Q: What does LAK on r2SCAN geometries give for an O atom (bonded to 4 In at 2.06 to 2.57 Å) in low-density amorphous InGaZnO₄ (4.75 g/cm³) (pristine, quenched model 3) (remark: such values missed their lab check; a learned potential made the glass)?
A: The ¹⁷O quadrupole coupling constant (C_Q) is 4.14 MHz.

Task: estimate the LAK on r2SCAN geometries result for an O atom (bonded to 2 In and 1 Ga at 1.85 to 2.25 Å) in amorphous In-Ga oxide (In:Ga = 1:1) (defect-free, quenched sample 1) (remark: such values missed their lab check; a learned potential made the glass).
Answer: ¹⁷O quadrupole coupling constant (C_Q) -4.78 MHz